{"formula": "cubic InMg3N", "sg": "Pm-3m, No. 221", "xc": "r2SCAN", "shear modulus G [GPa]": 51, "Young's modulus [GPa]": 125}
{"formula": "orthorhombic Cs2Se3Zr", "sg": "Cmcm, No. 63", "xc": "r²SCAN+rVV10", "shear modulus G [GPa]": 10, "Young's modulus [GPa]": 25}
{"formula": "rhombohedral Cd3Cu2P10", "sg": "R3m, No. 160", "xc": "r2SCAN", "shear modulus G [GPa]": 47, "Young's modulus [GPa]": 115}
{"formula": "orthorhombic HfS4Sr2", "sg": "Pbam, No. 55", "xc": "r²SCAN+rVV10", "shear modulus G [GPa]": 33, "Young's modulus [GPa]": 84}
{"formula": "triclinic F12Fe2Pb3", "sg": "P-1, No. 2", "xc": "r²SCAN+U", "shear modulus G [GPa]": 24, "Young's modulus [GPa]": 60}
{"formula": "orthorhombic GeLa2Ni2", "sg": "Immm, No. 71", "xc": "r2SCAN", "shear modulus G [GPa]": 25, "Young's modulus [GPa]": 68}
{"formula": "trigonal GeNaSbTe3", "sg": "P3m1, No. 156", "xc": "r²SCAN+rVV10", "shear modulus G [GPa]": 23, "Young's modulus [GPa]": 58}
{"formula": "LiGe3SbTe5", "sg": "Cm", "xc": "r2SCAN", "shear modulus G [GPa]": 15, "Young's modulus [GPa]": 39}
{"formula": "tetragonal Be2CoFe", "sg": "P4/mmm, No. 123", "xc": "r2SCAN", "shear modulus G [GPa]": 125, "Young's modulus [GPa]": 300}
{"formula": "Ta2WRu", "sg": "Fm-3m", "xc": "r2SCAN", "shear modulus G [GPa]": 130, "Young's modulus [GPa]": 335}
{"formula": "orthorhombic As2NbNi", "sg": "Pnma, No. 62", "xc": "r²SCAN+rVV10", "shear modulus G [GPa]": 87, "Young's modulus [GPa]": 222}
{"formula": "neodymium ferrite perovskite", "xc": "r²SCAN+U", "shear modulus G [GPa]": 86, "Young's modulus [GPa]": 222}
{"formula": "Sc4CoNi2", "sg": "I4/mmm", "xc": "r2SCAN", "shear modulus G [GPa]": 48, "Young's modulus [GPa]": 122}
{"formula": "Ni3Mo2O8(TeO3)", "sg": "C2/m", "xc": "r²SCAN+U", "shear modulus G [GPa]": 53, "Young's modulus [GPa]": 136}
{"formula": "ZnInAlS4", "sg": "P3m1", "case": "no spin", "xc": "r2SCAN", "shear modulus G [GPa]": 24.9, "Young's modulus [GPa]": 63.5}
{"formula": "Ti2Nb2C3", "sg": "R-3m", "xc": "r2SCAN", "shear modulus G [GPa]": 154, "Young's modulus [GPa]": 382}